Simulation summary

When an N atom (in C6H19GaN3; bonded to H, 2 C and Ga; donating an H bond to O) of reacted Ga(NMe2)3 (turned into C6H19GaN3 (with H from the slab, on O)) on α-cristobalite SiO2(101) surface with 4.9 single silanol groups per nm² (surface coverage 0.61 nm⁻²) is calculated with r2SCAN ΔSCF on r2SCAN+rVV10 geometries (remark: not checked against measurements; other products may be lower), the core-level N 1s binding-energy shift (relative to N bonded to 2 C and Ga in gaseous Ga(NMe2)3) is 2.87 eV, the initial-state part of the N 1s shift (relative to N bonded to 2 C and Ga in gaseous Ga(NMe2)3) is 3.18 eV and the final-state (screening) part of the N 1s shift (relative to N bonded to 2 C and Ga in gaseous Ga(NMe2)3) is -0.31 eV.